First-principles data

MgCdCuInSe4 (Cm) was studied in hybrid DFT (HSE06), where its mixing energy relative to Mg2CuInSe4 and Cd2CuInSe4 in the Cm structure equals -0.166 meV per atom.